Simulation summary

Calculations on Mo2NiPt (space group No. 25) (at 6 GPa) with TM yield a density of electronic states g(E) within roughly 0.2 eV on either side of the Fermi level of 0.785 states/eV per atom and an average band velocity magnitude at E_F of 3.384 10⁵ m/s.
Calculations on Sr2CaCl6 (space group C2/m) with DFT-HSE06 yield a strong-absorption edge at α = 10 × 10⁴ cm⁻¹ of 7.214 eV, a reflectivity at 589 nm of 6.890 %, a n(589 nm) of 1.712, an extinction coefficient k at 589 nm of 0.000, a n(193 nm) of 2.064 and an extinction coefficient k at 193 nm of 0.016.
With PET-OMat-S (machine-learned potential), we obtain for Ni8PdAu3 (space group No. 187) an E_form of 0.20 eV per atom.
Calculations on ordered MgIn1.5Ga0.5O4 (space group No. 166) with DFT-PBEsol yield a mean atomic volume of 12.2 Å³ per atom.
With DFT-r2SCAN, we obtain for RuIr (space group No. 164) (-1% biaxial strain in the (0001) plane) an average band velocity magnitude at E_F of 5.441 10⁵ m/s, an E_strain of 6.298 meV/atom and a mean in-plane stress (negative in compression) of -7.358 GPa.
With WC, we obtain for CsTaCl6 (space group No. 216) (remark: doubtful) a hole conductivity effective mass (directional harmonic mean) of 3.015 m_0.
Calculations on BeZn2SeTe2 (space group No. 156) with PET-OMAD-S (machine-learned potential) yield an E_form of -0.47 eV per atom.
With DFT-r2SCAN, we obtain for Pd7Al (space group No. 139) a mean atomic volume of 14.7 Å³ per atom.
Calculations on SrFe2Se6 (space group No. 162) (at 1 GPa) with vdW-DF2 (remark: doubtful: the cells may differ in a second way, such as a distortion that only some of them made, so their differences needn't come from the stated change) yield a density of electronic states g(E) within roughly 0.2 eV on either side of the Fermi level of 0.715 states/eV per atom, a spin polarization ratio near the Fermi energy of -50.71 % and a max. atomic spin moment m_s of 1.648 Bohr magnetons.
With DFT-PBEsol, we obtain for Y3In3ZrTe8 (space group No. 166) a mean atomic volume of 32.7 Å³ per atom.
Calculations on Pb5SiC4 (space group No. 160) with rev-vdW-DF2 yield a density of electronic states g(E) within roughly 0.2 eV on either side of the Fermi level of 0.394 states/eV per atom.
Calculations on Sr3AsClBr2 (space group No. 123) with LAK yield a hole conductivity effective mass (directional harmonic mean) of 0.449 m_0.
With PBEsol+DMFT, we obtain for HfCrCN (space group No. 156) (remark: not the ground state) a largest local d moment surviving at long times in the paramagnet of 2.383 Bohr magnetons and a largest unscreened (instantaneous) d-shell local moment of 2.754 Bohr magnetons.
Calculations on XeC2O4F2 (space group No. 12) (-4.5% biaxial strain in the (100) plane, other dimensions held) with rVV10 yield an E_strain of 7.226 meV/atom and a mean in-plane stress (negative in compression) of -1.800 GPa.
Experiment gives GeAsS3 (amorphous) a refractive index of 2.393 (film, at 632.8 nm, before light exposure). Calculations on GeAsS3 (space group No. 12) with GW (G0W0 from PBE) yield a strong-absorption edge at α = 10 × 10⁴ cm⁻¹ of 2.754 eV, a reflectivity at 589 nm of 29.31 %, a n(589 nm) of 3.361, a n(193 nm) of 1.842 and an extinction coefficient k at 193 nm of 2.053.
With DFT-HSE06, we obtain for Au2CuP (space group No. 123) a theoretical energy band gap of 0.00 eV.